Q: What does r²SCAN give for rhombohedral BiZnO₃ (bismuth zinc oxide) [R3]?
A: The shear modulus G is 34 GPa and the tensile modulus is 95 GPa.

Task: estimate the r²SCAN result for the (3 2 1) facet of cubic Fe₇Pt intermetallic [Im-3m].
Answer: E_surf 2.53 J/m^2

Q: What does r²SCAN give for YRh3 [P63/mmc]?
A: The bulk elastic modulus is 181 GPa.

Task: estimate the GGA-PBEsol result for monoclinic Fe₃Ir₈ intermetallic [C2/m].
Answer: mean spin polarisation of the phonon-limited current 7 %, largest phonon-limited transport spin polarisation along any direction 19 %, magnitude of the mean spin polarization P of the phonon-limited conductivity 7 % and minimum eigenvalue of the electron-phonon resistivity tensor ρ_e-ph at 300 K 32.56 μΩ·cm